Calculated properties

TiNbAu [P21/m], 197Au Mössbauer spectrum by r2SCAN → quadrupole splitting ΔE$_{Q}$ of Au 1.49 mm/s, electric field gradient V$_{zz}$ at Au 14.0 ×10²¹ V/m², electric field gradient asymmetry η at the gold nucleus 0.04
Mg$_{4}$AuBi [Pmc2$_{1}$, orthorhombic], 197Au Mössbauer parameters by r2SCAN → quadrupole splitting ΔE$_{Q}$ of Au -1.70 mm/s, electric field gradient V$_{zz}$ at Au -15.1 ×10²¹ V/m², electric field gradient asymmetry η at the gold nucleus 0.62
La$_{2}$Pd$_{15}$Au$_{2}$ [R-3m, rhombohedral], 197Au Mössbauer parameters by r2SCAN → quadrupole splitting ΔE$_{Q}$ of Au 1.10 mm/s, electric field gradient V$_{zz}$ at Au 10.4 ×10²¹ V/m², electric field gradient asymmetry η at the gold nucleus 0.00
Ca$_{3}$Au$_{2}$Bi$_{3}$ [Cmcm, orthorhombic], 197Au Mössbauer parameters by r²SCAN+rVV10 → quadrupole splitting ΔE$_{Q}$ of Au 1.80 mm/s, electric field gradient V$_{zz}$ at Au 16.7 ×10²¹ V/m², electric field gradient asymmetry η at the gold nucleus 0.35
YIr$_{4}$B$_{4}$ [P4$_{2}$/n, tetragonal], 193Ir Mössbauer parameters by r2SCAN → quadrupole splitting ΔE$_{Q}$ of Ir 2.02 mm/s, electric field gradient V$_{zz}$ at Ir 11.8 ×10²¹ V/m², electric field gradient asymmetry η at the iridium nucleus 0.82
CaAu2 [P6/mmm], 197Au Mössbauer spectrum by r2SCAN → quadrupole splitting ΔE$_{Q}$ of Au 2.58 mm/s, electric field gradient V$_{zz}$ at Au 24.4 ×10²¹ V/m², electric field gradient asymmetry η at the gold nucleus 0.00
SrCa$_{4}$Ir [Immm, orthorhombic], 193Ir Mössbauer parameters by r2SCAN → quadrupole splitting ΔE$_{Q}$ of Ir -3.66 mm/s, electric field gradient V$_{zz}$ at Ir -23.1 ×10²¹ V/m², electric field gradient asymmetry η at the iridium nucleus 0.41
Ba2AgAu2 [Immm], 197Au Mössbauer spectrum by r2SCAN → quadrupole splitting ΔE$_{Q}$ of Au 2.42 mm/s, electric field gradient V$_{zz}$ at Au 22.8 ×10²¹ V/m², electric field gradient asymmetry η at the gold nucleus 0.02
Cs$_{8}$Au$_{2}$S$_{3}$ [Cmmm, orthorhombic], 197Au Mössbauer parameters by r²SCAN+rVV10 → quadrupole splitting ΔE$_{Q}$ of Au -0.31 mm/s, electric field gradient V$_{zz}$ at Au -2.89 ×10²¹ V/m², electric field gradient asymmetry η at the gold nucleus 0.25
LaIrPtP$_{2}$ [P4/nmm, tetragonal], 193Ir Mössbauer parameters by r2SCAN → quadrupole splitting ΔE$_{Q}$ of Ir -0.89 mm/s, electric field gradient V$_{zz}$ at Ir -5.74 ×10²¹ V/m², electric field gradient asymmetry η at the iridium nucleus 0.00
MgZrIr$_{4}$Zn$_{2}$ [P4/mmm, tetragonal], 193Ir Mössbauer parameters by r2SCAN → quadrupole splitting ΔE$_{Q}$ of Ir -0.38 mm/s, electric field gradient V$_{zz}$ at Ir -2.45 ×10²¹ V/m², electric field gradient asymmetry η at the iridium nucleus 0.00
Y$_{2}$Ni$_{15}$Ir$_{2}$ [R-3m, rhombohedral], 193Ir Mössbauer parameters by r2SCAN → quadrupole splitting ΔE$_{Q}$ of Ir 1.08 mm/s, electric field gradient V$_{zz}$ at Ir 7.00 ×10²¹ V/m², electric field gradient asymmetry η at the iridium nucleus 0.00
Sc$_{2}$Pt$_{5}$Au [Pbam, orthorhombic], 197Au Mössbauer parameters by r2SCAN → quadrupole splitting ΔE$_{Q}$ of Au -1.14 mm/s, electric field gradient V$_{zz}$ at Au -10.8 ×10²¹ V/m², electric field gradient asymmetry η at the gold nucleus 0.04
Zr$_{4}$Rh$_{3}$Ir [I4/mmm, tetragonal], 193Ir Mössbauer parameters by r2SCAN → quadrupole splitting ΔE$_{Q}$ of Ir 0.25 mm/s, electric field gradient V$_{zz}$ at Ir 1.62 ×10²¹ V/m², electric field gradient asymmetry η at the iridium nucleus 0.00
La$_{3}$AgAu$_{2}$ [P4/mmm, tetragonal], 197Au Mössbauer parameters by r2SCAN → quadrupole splitting ΔE$_{Q}$ of Au -0.15 mm/s, electric field gradient V$_{zz}$ at Au -1.40 ×10²¹ V/m², electric field gradient asymmetry η at the gold nucleus 0.00
Rh$_{5}$AuGa$_{4}$ [P4/mmm, tetragonal], 197Au Mössbauer parameters by r2SCAN → quadrupole splitting ΔE$_{Q}$ of Au 0.55 mm/s, electric field gradient V$_{zz}$ at Au 5.16 ×10²¹ V/m², electric field gradient asymmetry η at the gold nucleus 0.00
Au$_{2}$PuBr$_{6}$ [C2/c, monoclinic], 197Au Mössbauer parameters by r²SCAN+rVV10 → quadrupole splitting ΔE$_{Q}$ of Au -3.24 mm/s, electric field gradient V$_{zz}$ at Au -29.9 ×10²¹ V/m², electric field gradient asymmetry η at the gold nucleus 0.38
Ir2PtGe4 [C2/m], 193Ir Mössbauer spectrum by r2SCAN → quadrupole splitting ΔE$_{Q}$ of Ir 2.15 mm/s, electric field gradient V$_{zz}$ at Ir 12.2 ×10²¹ V/m², electric field gradient asymmetry η at the iridium nucleus 0.97
Y$_{5}$Ni$_{2}$Au$_{2}$ [Cmce, orthorhombic], 197Au Mössbauer parameters by r2SCAN → quadrupole splitting ΔE$_{Q}$ of Au -2.87 mm/s, electric field gradient V$_{zz}$ at Au -26.8 ×10²¹ V/m², electric field gradient asymmetry η at the gold nucleus 0.25
Mg$_{3}$Au$_{2}$ [P-3m1, trigonal], 197Au Mössbauer parameters by r2SCAN → quadrupole splitting ΔE$_{Q}$ of Au -0.70 mm/s, electric field gradient V$_{zz}$ at Au -6.61 ×10²¹ V/m², electric field gradient asymmetry η at the gold nucleus 0.00
AuScSnSeS$_{2}$ [Cmcm, orthorhombic], 197Au Mössbauer parameters by r2SCAN → quadrupole splitting ΔE$_{Q}$ of Au -4.36 mm/s, electric field gradient V$_{zz}$ at Au -41.1 ×10²¹ V/m², electric field gradient asymmetry η at the gold nucleus 0.04
LaAu$_{2}$ [I4$_{1}$/amd, tetragonal], 197Au Mössbauer parameters by r2SCAN → quadrupole splitting ΔE$_{Q}$ of Au 3.76 mm/s, electric field gradient V$_{zz}$ at Au 30.8 ×10²¹ V/m², electric field gradient asymmetry η at the gold nucleus 0.99
ZrNiIr [P6$_{3}$/mmc, hexagonal], 193Ir Mössbauer parameters by r2SCAN → quadrupole splitting ΔE$_{Q}$ of Ir -3.57 mm/s, electric field gradient V$_{zz}$ at Ir -23.1 ×10²¹ V/m², electric field gradient asymmetry η at the iridium nucleus 0.00
Au2AgGa [P4/mmm], 197Au Mössbauer spectrum by r2SCAN → quadrupole splitting ΔE$_{Q}$ of Au -1.02 mm/s, electric field gradient V$_{zz}$ at Au -9.59 ×10²¹ V/m², electric field gradient asymmetry η at the gold nucleus 0.16
BaAu2In [R-3m], 197Au Mössbauer spectrum by r2SCAN → quadrupole splitting ΔE$_{Q}$ of Au 2.67 mm/s, electric field gradient V$_{zz}$ at Au 25.2 ×10²¹ V/m², electric field gradient asymmetry η at the gold nucleus 0.00
Sc$_{4}$RhIr [C2/c, monoclinic], 193Ir Mössbauer parameters by r2SCAN → quadrupole splitting ΔE$_{Q}$ of Ir 2.21 mm/s, electric field gradient V$_{zz}$ at Ir 13.6 ×10²¹ V/m², electric field gradient asymmetry η at the iridium nucleus 0.57
Sc4FeIr [C2/c], 193Ir Mössbauer spectrum by r2SCAN → quadrupole splitting ΔE$_{Q}$ of Ir 2.09 mm/s, electric field gradient V$_{zz}$ at Ir 12.6 ×10²¹ V/m², electric field gradient asymmetry η at the iridium nucleus 0.67
HfFeIrSn [F-43m], 193Ir Mössbauer spectrum by r2SCAN → quadrupole splitting ΔE$_{Q}$ of Ir -0.13 mm/s, electric field gradient V$_{zz}$ at Ir -0.86 ×10²¹ V/m², electric field gradient asymmetry η at the iridium nucleus 0.00
Ba$_{2}$AuGa$_{2}$ [C2/c, monoclinic], 197Au Mössbauer parameters by r2SCAN → quadrupole splitting ΔE$_{Q}$ of Au 2.29 mm/s, electric field gradient V$_{zz}$ at Au 20.0 ×10²¹ V/m², electric field gradient asymmetry η at the gold nucleus 0.69
AgAuSb4 [P2/m], 197Au Mössbauer spectrum by r²SCAN+rVV10 → quadrupole splitting ΔE$_{Q}$ of Au -0.38 mm/s, electric field gradient V$_{zz}$ at Au -3.60 ×10²¹ V/m², electric field gradient asymmetry η at the gold nucleus 0.11
AuRhSe$_{4}$ [P2/m, monoclinic], 197Au Mössbauer parameters by r2SCAN → quadrupole splitting ΔE$_{Q}$ of Au 2.65 mm/s, electric field gradient V$_{zz}$ at Au 24.4 ×10²¹ V/m², electric field gradient asymmetry η at the gold nucleus 0.35
Co2IrPd [P4/mmm], 193Ir Mössbauer spectrum by r2SCAN → quadrupole splitting ΔE$_{Q}$ of Ir 0.38 mm/s, electric field gradient V$_{zz}$ at Ir 2.44 ×10²¹ V/m², electric field gradient asymmetry η at the iridium nucleus 0.00